Calculated properties

Formula & Space group & Theory & Bulk over shear modulus & Longitudinal sound speed [km/s] & Transverse sound speed [km/s] & Mean sound speed [km/s] & Debye temperature [K] & Minimum lattice thermal conductivity [W/(m K)] \\
\hline
MgZn$_{3}$S$_{4}$ & No. 215 & DFT (r2SCAN) & 2.40 & 5.65 & 2.93 & 3.28 & 357 & 0.86 \\